Computed values

compound	space group	method	remark	result
AgInSn2	P4/mmm	PET-OMat-S (machine-learned potential)	-	bulk modulus B 42 GPa
Ta3NbN4O4	P1	HSE06	doubtful: it includes the strain energy of another functional's geometry	energy relative to the composition-weighted average of TaNO and NbNO in their P21/c forms 0.169 meV per atom
tetragonal Hf2O	P4_2/mnm, No. 136	r2SCAN	-	average volume per atom 15.4 Å³/atom
tetragonal ordered MgS0.4Te0.6	I-4m2, No. 119	r2SCAN	-	average volume per atom 28.8 Å³/atom